- Sc2PS [R-3m]: r2SCAN resistivity at 300 K of a square wire 8 nm wide in r2SCAN 31.5 μΩ cm
- ZnO [P42/mnm]: r2SCAN, quasi-harmonic to first order mean linear thermal expansion at 300 K by r2SCAN 3.4 10⁻⁶/K, mean linear thermal expansion from 300 to 1000 K by r2SCAN 4.8 10⁻⁶/K, mean Grüneisen parameter at 300 K by r2SCAN 0.49, thermal pressure coefficient at 300 K by r2SCAN 1.31 MPa/K; vs measured: ZnO (P63mc): linear thermal expansion coefficient 3 10⁻⁶/K (ceramic, 298 K, 0.5% porosity); ZnO (wurtzite, P63mc): Grüneisen parameter 0.801 (298 K, thermodynamic, from expansion, bulk modulus and heat capacity)